Simulation summary

Compound & System & Theory & Remark & Result \\
\hline
clean Mo(110) & ordered monolayer of the alkyne C20H38 (R-C≡CH → RCC* + ½ H2, R = octadecyl), 4.77 molecules per nm², 1 per cell & BEEF-vdW on rev-vdW-DF2 geometries & not checked against measurements & reaction energy per molecule relative to the uncoated surface and gas-phase molecules (negative = favorable) -4.10 eV; WF of the uncoated surface 4.79 eV \\
SiO$_2$(101) (α-cristobalite, 4.9 single Si-OH/nm²) & ordered monolayer of the silanetriol C4H12O3Si (O-H* + R-Si(OH)3 → O-Si(OH)2R* + H2O, R = butyl), 2.45 molecules per nm², 1 per cell & BEEF-vdW on rev-vdW-DF2 geometries & not checked against measurements; the silanes aren't cross-linked & reaction energy per molecule relative to the uncoated surface and gas-phase molecules (negative = favorable) -0.90 eV \\
clean α-Al$_2$O$_3$(0001) surface & ordered monolayer of the carboxylic acid C5H10O2 (R-COOH → RCOO* + H*, R = butyl, H* on a surface anion), 5.11 molecules per nm², 1 per cell & r2SCAN+rVV10 on rev-vdW-DF2 geometries & not checked against measurements & reaction energy per molecule relative to the uncoated surface and gas-phase molecules (negative = favorable) -2.56 eV \\
clean Rh(111) & ordered monolayer of the thiol C4H10S (R-SH → RS* + ½ H2, R = butyl), 4.6 molecules per nm², 2 per cell & rev-vdW-DF2 & not checked against measurements & reaction energy per molecule relative to the uncoated surface and gas-phase molecules (negative = favorable) -2.20 eV; energy change per unit area on reaction of the gas with the uncoated surface (negative if energy is released) -10.1 eV/nm²; WF of the uncoated surface 5.46 eV \\
clean Cu(111) & ordered monolayer of the phosphonic acid C6H7O3P (R-PO(OH)2 → RPO3* + H2, R = phenyl), 3.64 molecules per nm², 1 per cell & r2SCAN+rVV10 on rev-vdW-DF2 geometries & not checked against measurements & reaction energy per molecule relative to the uncoated surface and gas-phase molecules (negative = favorable) -0.88 eV; WF of the uncoated surface 4.95 eV \\
clean Co(0001) & ordered monolayer of the amine C6H7N (R-NH2 → RNH2*, R = phenyl), 4.76 molecules per nm², 2 per cell & BEEF-vdW on rev-vdW-DF2 geometries & not checked against measurements & reaction energy per molecule relative to the uncoated surface and gas-phase molecules (negative = favorable) -0.27 eV; WF of the uncoated surface 5.14 eV \\
bare (100)-oriented TiN surface & ordered monolayer of the thiol C8H18S (R-SH → RS* + ½ H2, R = octyl), 3.2 molecules per nm², 2 per cell & rev-vdW-DF2 & not checked against measurements & reaction energy per molecule relative to the uncoated surface and gas-phase molecules (negative = favorable) -1.69 eV; energy change per unit area on reaction of the gas with the uncoated surface (negative if energy is released) -5.4 eV/nm²; WF of the uncoated surface 3.19 eV \\
bare monoclinic HfO2(-111) & ordered monolayer of the phosphonic acid C12H11O3P (R-PO(OH)2 → RPO3H* + H*, R = biphenyl-4-yl, H* on a surface anion), 2.29 molecules per nm², 1 per cell & rev-vdW-DF2 & not checked against measurements & reaction energy per molecule relative to the uncoated surface and gas-phase molecules (negative = favorable) -3.91 eV; energy change per unit area on reaction of the gas with the uncoated surface (negative if energy is released) -8.9 eV/nm² \\
clean Ag(111) & ordered monolayer of the carboxylic acid C9H18O2 (R-COOH → RCOO* + ½ H2, R = octyl), 4.63 molecules per nm², 1 per cell & rev-vdW-DF2 & not checked against measurements & reaction energy per molecule relative to the uncoated surface and gas-phase molecules (negative = favorable) -0.81 eV; energy change per unit area on reaction of the gas with the uncoated surface (negative if energy is released) -3.8 eV/nm²; WF of the uncoated surface 4.77 eV \\
bare Ru(0001) & ordered monolayer of the sulfonic acid C12H26O3S (R-SO3H → RSO3* + ½ H2, R = dodecyl), 4.54 molecules per nm², 2 per cell & BEEF-vdW on rev-vdW-DF2 geometries & not checked against measurements & reaction energy per molecule relative to the uncoated surface and gas-phase molecules (negative = favorable) -1.99 eV; WF of the uncoated surface 5.23 eV \\
bare (101) surface of anatase TiO$_2$ & ordered monolayer of the sulfonic acid C12H26O3S (R-SO3H → RSO3* + H*, R = dodecyl, H* on a surface anion), 5.17 molecules per nm², 2 per cell & r2SCAN+rVV10 on rev-vdW-DF2 geometries & not checked against measurements & reaction energy per molecule relative to the uncoated surface and gas-phase molecules (negative = favorable) -2.58 eV \\
bare (10$\bar{1}$0)-oriented GaN surface & ordered monolayer of the thiol C8H18S (R-SH → RS* + H*, R = octyl, H* on a surface anion), 4.06 molecules per nm², 2 per cell & BEEF-vdW on rev-vdW-DF2 geometries & not checked against measurements & reaction energy per molecule relative to the uncoated surface and gas-phase molecules (negative = favorable) -2.92 eV \\
bare Au(111) & ordered monolayer of the thiol C8H18S (R-SH → RS* + ½ H2, R = octyl), 4.58 molecules per nm², 1 per cell & r2SCAN+rVV10 on rev-vdW-DF2 geometries & not checked against measurements; without the metal adatoms that real thiolates bind; without the herringbone reconstruction & reaction energy per molecule relative to the uncoated surface and gas-phase molecules (negative = favorable) -1.24 eV \\
clean W(110) & ordered monolayer of the phosphonic acid C6H7O3P (R-PO(OH)2 → RPO3H* + ½ H2, R = phenyl), 4.72 molecules per nm², 2 per cell & rev-vdW-DF2 & not checked against measurements & reaction energy per molecule relative to the uncoated surface and gas-phase molecules (negative = favorable) -3.21 eV; energy change per unit area on reaction of the gas with the uncoated surface (negative if energy is released) -15.2 eV/nm²; WF of the uncoated surface 5.06 eV \\
bare (001) surface of the monoclinic polymorph of WO$_3$ & ordered monolayer of the phosphonic acid C11H25O4P (R-PO(OH)2 → RPO3H* + H*, R = 11-hydroxyundecyl, H* on a surface anion), 1.84 molecules per nm², 1 per cell & rev-vdW-DF2 & not checked against measurements; protons moved, so the layer isn't quite the equation's product & reaction energy per molecule relative to the uncoated surface and gas-phase molecules (negative = favorable) -2.80 eV; energy change per unit area on reaction of the gas with the uncoated surface (negative if energy is released) -5.2 eV/nm² \\
bare (111)-oriented Cu$_2$O surface & ordered monolayer of the alcohol C18H38O (R-OH → RO* + H*, R = octadecyl, H* on a surface anion), 3.23 molecules per nm², 1 per cell & optB88-vdW on rev-vdW-DF2 geometries & not checked against measurements; a non-stoichiometric surface may be more stable; protons moved, so the layer isn't quite the equation's product; includes a rearrangement of the surface & reaction energy per molecule relative to the uncoated surface and gas-phase molecules (negative = favorable) -3.18 eV \\
clean Ta(110) & ordered monolayer of the phosphonic acid C8H19O3P (R-PO(OH)2 → RPO3H* + ½ H2, R = octyl), 3.72 molecules per nm², 2 per cell & optB88-vdW on rev-vdW-DF2 geometries & not checked against measurements & reaction energy per molecule relative to the uncoated surface and gas-phase molecules (negative = favorable) -3.93 eV \\
bare ($\bar{1}$11) surface of the monoclinic polymorph of ZrO$_2$ & ordered monolayer of the carboxylic acid C9H18O2 (R-COOH → RCOO* + H*, R = octyl, H* on a surface anion), 4.51 molecules per nm², 2 per cell & rev-vdW-DF2 & not checked against measurements & reaction energy per molecule relative to the uncoated surface and gas-phase molecules (negative = favorable) -2.49 eV; energy change per unit area on reaction of the gas with the uncoated surface (negative if energy is released) -11.2 eV/nm² \\